First-principles data

1. adsorbed Pd cluster of size n = 2 on Cu(100), lowest form found, unreacted with the surface: r²SCAN+rVV10 (remark: this method missed its lab check) island binding energy per atom with respect to well-separated adatoms (> 0 if bound) 0.12 eV, detachment energy of one atom to an isolated adatom 0.25 eV, energy released per atom on forming the adsorbed cluster from free gas-phase atoms (positive if exothermic) 4.11 eV
2. Mo2 cluster adsorbed on clean alpha-Al2O3(0001), lowest form found, unreacted with the surface: rev-vdW-DF2 (remark: the same calculation in r2SCAN+rVV10 missed its lab check; the flat form isn't level) island binding energy per atom with respect to well-separated adatoms (> 0 if bound) 1.84 eV, detachment energy of one atom to an isolated adatom 3.68 eV, energy per atom above the bulk-metal reference 3.34 eV, energy released per atom on forming the adsorbed cluster from free gas-phase atoms (positive if exothermic) 3.42 eV
3. cluster of 2 molybdenum atoms on the (101) face of α-cristobalite SiO2 bearing 4.9 silicon-hydrogen bonds per square nanometer, lowest form found, unreacted with the surface: rev-vdW-DF2 (remark: the same calculation in r2SCAN+rVV10 missed its lab check; rests on an intact structure that is metastable against reacting with the surface) island binding energy per atom with respect to well-separated adatoms (> 0 if bound) 2.18 eV, detachment energy of one atom to an isolated adatom 4.36 eV, energy per atom above the bulk-metal reference 4.36 eV, energy released per atom on forming the adsorbed cluster from free gas-phase atoms (positive if exothermic) 2.40 eV
4. Ru_6 on clean rutile TiO2(110), lowest form found, unreacted with the surface: HSE06+D3(BJ)//r²SCAN+rVV10 (remark: the same calculation in r2SCAN+rVV10 missed its lab check; depends on the slab's thickness) island binding energy per atom with respect to well-separated adatoms (> 0 if bound) 1.36 eV, energy released per atom on forming the adsorbed cluster from free gas-phase atoms (positive if exothermic) 3.69 eV, E_4 + E_2 − E_N (adsorbed clusters, N the total number of atoms) 2.19 eV
5. Au_4 on monolayer h-BN, lowest form found, unreacted with the surface: r²SCAN+rVV10 (remark: this method missed its lab check) island binding energy per atom with respect to well-separated adatoms (> 0 if bound) 1.54 eV, detachment energy of one atom to an isolated adatom 2.50 eV, energy per atom above the bulk-metal reference 1.74 eV, energy released per atom on forming the adsorbed cluster from free gas-phase atoms (positive if exothermic) 2.08 eV, E_2 + E_2 − E_N (adsorbed clusters, N the total number of atoms) 1.11 eV
6. W_3 cluster on 1L-MoTe2, lowest form found, unreacted with the surface: rev-vdW-DF2 (remark: the same calculation in r2SCAN+rVV10 missed its lab check; an atom lies within the surface; includes the cost of raising sunken adatoms to the surface; rests on an intact structure that is metastable against reacting with the surface; the flat form isn't level) island binding energy per atom with respect to well-separated adatoms (> 0 if bound) -0.89 eV, detachment energy of one atom to an isolated adatom 0.82 eV
7. Ir_6 cluster on 1L-MoSe2, lowest form found, unreacted with the surface: HSE06+D3(BJ)//r²SCAN+rVV10 (remark: the same calculation in r2SCAN+rVV10 missed its lab check; rests on an intact structure that is metastable against reacting with the surface) island binding energy per atom with respect to well-separated adatoms (> 0 if bound) 1.47 eV, E_4 + E_2 − E_N (adsorbed clusters, N the total number of atoms) 3.40 eV
8. 6-atom platinum cluster on an unsupported MoS2 monolayer with one out of 16 upper-layer S atoms missing, lowest form found, unreacted with the surface: rev-vdW-DF2 (remark: the same calculation in r2SCAN+rVV10 missed its lab check; each separated part has a vacancy of its own) island binding energy per atom with respect to well-separated adatoms (> 0 if bound) -1.12 eV, detachment energy of one atom to an isolated adatom -1.04 eV, E_4 + E_2 − E_N (adsorbed clusters, N the total number of atoms) 0.09 eV, E_3 + E_3 − E_N (adsorbed clusters, N the total number of atoms) 0.36 eV
9. a 3-atom Ir cluster on bare TiN(100), lowest form found, unreacted with the surface: r²SCAN+rVV10 (remark: this method missed its lab check) island binding energy per atom with respect to well-separated adatoms (> 0 if bound) 0.81 eV, detachment energy of one atom to an isolated adatom 1.46 eV, energy per atom above the bulk-metal reference 2.10 eV, energy released per atom on forming the adsorbed cluster from free gas-phase atoms (positive if exothermic) 5.48 eV
10. W_4 on unpassivated Si(100) p(2×2) (buckled-dimer reconstruction), lowest form found, unreacted with the surface: r²SCAN+rVV10 (remark: this method missed its lab check; may include a change of the surface itself; an atom lies within the surface; a much lower form may have been missed; rests on an intact structure that is metastable against reacting with the surface; the flat form isn't level) island binding energy per atom with respect to well-separated adatoms (> 0 if bound) 0.71 eV, detachment energy of one atom to an isolated adatom 1.53 eV
11. adsorbed Au cluster of size n = 3 on Ir(111), lowest form found, unreacted with the surface: RPBE (remark: the same calculation in r2SCAN+rVV10 missed its lab check) island binding energy per atom with respect to well-separated adatoms (> 0 if bound) 0.05 eV, detachment energy of one atom to an isolated adatom 0.12 eV, energy per atom above the bulk-metal reference -0.01 eV, energy released per atom on forming the adsorbed cluster from free gas-phase atoms (positive if exothermic) 2.47 eV
12. a 2-atom Ru cluster on Ru(0001), with a full layer of H in fcc hollows, lowest form found, including any reaction with the surface: r²SCAN+rVV10 (remark: this method missed its lab check; it reacts with the surface, and a lower structure may well be missing) island binding energy per atom with respect to well-separated adatoms (> 0 if bound) 0.76 eV, energy per atom above the bulk-metal reference 2.02 eV, energy released per atom on forming the adsorbed cluster from free gas-phase atoms (positive if exothermic) 4.65 eV
13. a 5-atom Mo cluster on β-Si3N4(10-10) with 4.5 NH2 and 4.5 NH per nm², lowest form found, unreacted with the surface: DFT-PBEsol (remark: the same calculation in r2SCAN+rVV10 missed its lab check; may include a change of the surface itself; rests on an intact structure that is metastable against reacting with the surface) island binding energy per atom with respect to well-separated adatoms (> 0 if bound) 3.56 eV, detachment energy of one atom to an isolated adatom 4.54 eV
14. adsorbed Ni cluster of size n = 3 on Rh(111), lowest form found, unreacted with the surface: DFT-PBEsol (remark: the same calculation in r2SCAN+rVV10 missed its lab check) island binding energy per atom with respect to well-separated adatoms (> 0 if bound) 0.37 eV, detachment energy of one atom to an isolated adatom 0.75 eV, energy per atom above the bulk-metal reference 0.80 eV, energy released per atom on forming the adsorbed cluster from free gas-phase atoms (positive if exothermic) 4.66 eV
15. Zn4 cluster adsorbed on clean AlN(10-10), lowest form found, unreacted with the surface: r²SCAN+rVV10 (remark: this method missed its lab check) island binding energy per atom with respect to well-separated adatoms (> 0 if bound) 0.09 eV, detachment energy of one atom to an isolated adatom 0.22 eV, energy per atom above the bulk-metal reference 0.52 eV, energy released per atom on forming the adsorbed cluster from free gas-phase atoms (positive if exothermic) 1.17 eV, E_2 + E_2 − E_N (adsorbed clusters, N the total number of atoms) 0.46 eV
16. cluster of 6 Mn atoms on the bare monoclinic HfO2(-111) surface, lowest form found, unreacted with the surface: HSE06+D3(BJ)//r²SCAN+rVV10 (remark: the same calculation in r2SCAN+rVV10 missed its lab check; rests on an intact structure that is metastable against reacting with the surface; the flat form isn't level) island binding energy per atom with respect to well-separated adatoms (> 0 if bound) 0.53 eV
17. a 2-atom Co cluster on bare β-Mo2N(001), lowest form found, unreacted with the surface: DFT-PBEsol (remark: the same calculation in r2SCAN+rVV10 missed its lab check; rests on an intact structure that is metastable against reacting with the surface; its magnetic state differs between methods) island binding energy per atom with respect to well-separated adatoms (> 0 if bound) 0.03 eV, detachment energy of one atom to an isolated adatom 0.06 eV, energy per atom above the bulk-metal reference 1.08 eV, energy released per atom on forming the adsorbed cluster from free gas-phase atoms (positive if exothermic) 4.74 eV
18. adsorbed Mo cluster of size n = 6 on Pt(111), lowest form found, unreacted with the surface: r²SCAN+rVV10 (remark: this method missed its lab check; rests on an intact structure that is metastable against reacting with the surface; the program warned about an electronic state) island binding energy per atom with respect to well-separated adatoms (> 0 if bound) 0.51 eV, detachment energy of one atom to an isolated adatom 0.75 eV, energy per atom above the bulk-metal reference 0.97 eV, energy released per atom on forming the adsorbed cluster from free gas-phase atoms (positive if exothermic) 5.01 eV, E_4 + E_2 − E_N (adsorbed clusters, N the total number of atoms) 0.81 eV, E_3 + E_3 − E_N (adsorbed clusters, N the total number of atoms) 0.42 eV
19. adsorbed Al cluster of size n = 6 on Ta(110), lowest form found, unreacted with the surface: r²SCAN+rVV10 (remark: this method missed its lab check) island binding energy per atom with respect to well-separated adatoms (> 0 if bound) 0.37 eV, detachment energy of one atom to an isolated adatom 0.49 eV, energy per atom above the bulk-metal reference -0.60 eV, energy released per atom on forming the adsorbed cluster from free gas-phase atoms (positive if exothermic) 4.34 eV, E_4 + E_2 − E_N (adsorbed clusters, N the total number of atoms) 0.60 eV, E_3 + E_3 − E_N (adsorbed clusters, N the total number of atoms) 0.78 eV
20. adsorbed Ru cluster of size n = 5 on Ti(0001), lowest form found, unreacted with the surface: DFT-PBEsol (remark: the same calculation in r2SCAN+rVV10 missed its lab check; includes a change of the slab's own moment; a larger cell may hold a lower, longer shape; the program warned about an electronic state; the slab's magnetism may be an artefact) island binding energy per atom with respect to well-separated adatoms (> 0 if bound) -0.07 eV, detachment energy of one atom to an isolated adatom -0.08 eV
21. a 3-atom Ir cluster on bare ZrN(100), lowest form found, unreacted with the surface: r²SCAN+rVV10 (remark: this method missed its lab check; the program warned about an electronic state) island binding energy per atom with respect to well-separated adatoms (> 0 if bound) 0.45 eV, detachment energy of one atom to an isolated adatom 0.78 eV, energy per atom above the bulk-metal reference 1.38 eV, energy released per atom on forming the adsorbed cluster from free gas-phase atoms (positive if exothermic) 6.20 eV
22. Mn2 cluster adsorbed on clean GaN(10-10), lowest form found, unreacted with the surface: DFT-PBEsol (remark: the same calculation in r2SCAN+rVV10 missed its lab check; a cluster changed between flat and heaped in this method) island binding energy per atom with respect to well-separated adatoms (> 0 if bound) 0.28 eV, detachment energy of one atom to an isolated adatom 0.57 eV, energy released per atom on forming the adsorbed cluster from free gas-phase atoms (positive if exothermic) 2.80 eV
23. adsorbed aluminum cluster of 2 atoms on clean distorted cubic TaN(100), lowest form found, unreacted with the surface: DFT-PBEsol (remark: the same calculation in r2SCAN+rVV10 missed its lab check; a soft, vacancy-free slab, unlike the real crystal) island binding energy per atom with respect to well-separated adatoms (> 0 if bound) 0.23 eV, detachment energy of one atom to an isolated adatom 0.46 eV, energy per atom above the bulk-metal reference 0.22 eV, energy released per atom on forming the adsorbed cluster from free gas-phase atoms (positive if exothermic) 3.59 eV
24. adsorbed Ni cluster of size n = 2 on Co(0001), lowest form found, unreacted with the surface: r²SCAN+rVV10 (remark: this method missed its lab check) island binding energy per atom with respect to well-separated adatoms (> 0 if bound) 0.19 eV, detachment energy of one atom to an isolated adatom 0.37 eV, energy per atom above the bulk-metal reference 0.88 eV, energy released per atom on forming the adsorbed cluster from free gas-phase atoms (positive if exothermic) 3.97 eV